DFT results

Ca3Ta2O3Se4 in P63 was studied in SevenNet-l3i5 (machine-learned potential), where its GH equals 17.31 GPa, its polycrystalline Young's modulus (Hill) equals 46.48 GPa, its second-order elastic constant C11 equals 69.34 GPa, its second-order elastic constant C12 equals 39.15 GPa, its second-order elastic constant C13 equals 37.21 GPa and its second-order elastic constant C33 equals 78.38 GPa.

Within LDA (VWN), PuNi3 intermetallic in Pm-3m (remark: doubtful) is found to have an electronic DOS in a window of about ±0.2 eV centered on the Fermi energy of 2.981 states/eV per atom, a near-EF spin polarization of 96.75 % and a largest local magnetic moment (spin contribution) of 4.173 Bohr magnetons.

B1 AgF was studied in DFT (PBEsol), where its electronic DOS in a window of about ±0.2 eV centered on the Fermi energy equals 0.642 states/eV per atom and its mean carrier speed at the Fermi energy equals 1.850 10⁵ m/s.

Within r2SCAN+D3(BJ), ordered P2Te0.25Se2.75 in P1 is found to have an E_f of 0.0 eV/atom.